DFT results

gaseous WOCl4(C2H4)⁻, doublet, anion of: tetrachloro(ethylene)oxotungsten | ωB97X-D3(BJ) | W–O distance 1.669 Å | distance from central W to ligand Cl 2.361 Å | shortest W–C bond length (central atom to ligand) 3.232 Å | longest W–C distance from the central atom to a ligand 3.239 Å | smallest C2H4-W-Cl angle 76 degrees | largest C2H4-W-Cl angle 79 degrees
amorphous Ga2O3, O atom (neighbours Ga at 1.82 Å (which has 4 O), Ga at 1.98 Å (5 O), Ga at 2.00 Å (5 O)), defect-free, quenched sample 4, 1 eV broadening, energy scale calibrated to ZnO's measured peak | LAK with a full core hole on r²SCAN geometries (remark: such values missed their lab check; a learned potential made the glass) | O K-edge XANES onset energy at σ = 0.25 Mb 532.22 eV | center of gravity of the O K-edge absorption from 528 to 548 eV 539.04 eV | O K-edge XAS peak position (1st of 4 peaks) 533.7 eV | absorption peak position E$_{peak}$ at the O K edge (peak 2 of 4) 536.9 eV | hν at O K-edge XAS peak 3 of 4 540.9 eV | location of the 4th of 4 maxima in the O K-edge absorption cross-section 546.3 eV
transfer of SiH$_{2}$ from adsorbed cyclo[C(CH$_{3}$)(SiH$_{2}$)CHCHCHCH] to the Si-terminated (011) face of PtSi (axis order b < a < c) to leave an adsorbed MeCp ligand | optB88-vdW//rev-vdW-DF2 (remark: not checked against measurements) | ΔE$_{rxn}$ (species adsorbed separately) 0.39 eV
cubic Laves phase Rh$_{2}$La, r2SCAN structure | r²SCAN + Boltzmann transport with a constant relaxation time (remark: this method missed its lab check on Hall coefficients for a constant mean free path) | 295 K ordinary Hall coeff. (low field, − for electrons, + for holes) 2.40 ×10⁻¹⁰ m³/C
gas-phase reaction Si(CH3)3(N(CH3)2) + SiH(OSiH3)3 → Si(CH3)3(Si(OSiH3)3) + HN(CH3)2, second reactant: a molecular model of a hydride; surface modeled: silica | transition-state theory with Eckart tunneling on PW6B95-D3(BJ)//ωB97X-D3(BJ) (remark: not checked against measurements) | common logarithm of the high-pressure limiting rate coefficient in cm³ molecule⁻¹ s⁻¹ at 100 °C -42.2 | common logarithm of the high-pressure limiting rate coefficient in cm³ molecule⁻¹ s⁻¹ at 200 °C -36.7 | common logarithm of the high-pressure limiting rate coefficient in cm³ molecule⁻¹ s⁻¹ at 300 °C -33.1 | common logarithm of the high-pressure limiting rate coefficient in cm³ molecule⁻¹ s⁻¹ at 400 °C -30.6
reaction H2* → 2 H* on Ru(0001) precovered with 1.3 dmpd per nm², 1.59 nm² cell, dmpd: 2,4-dimethylpentadienyl | rev-vdW-DF2 (remark: this method missed its lab check on clean surfaces' barriers) | barrier height from the adsorbed reactant to the transition state 0.12 eV | reverse activation energy relative to the separately adsorbed products 0.71 eV | E$_{TS}$ relative to the gas-phase reactant -0.42 eV
gaseous SH, name: sulfanyl radical | ωB97M-V//ωB97X-D3(BJ) | adiabatic electron affinity (EA_a) 2.27 eV
breaking of the Si–O bond by an aqueous OH⁻ ion in a Si(NH$_{2}$)(OH)$_{2}$-OSiH$_{3}$ cluster representing silicon oxynitride, 3 further explicit waters, etchant at 1 mol/L, associative path | ωB97M-V/SMD//B3LYP-D4 (remark: this method missed its lab check; the change with temperature is unreliable) | ΔG‡(80 °C, largest rise from reactants or any earlier minimum) 49.1 kJ mol⁻¹ | log10 of the Eyring rate constant per bond (s⁻¹) at 80 °C and 1 M etchant 5.6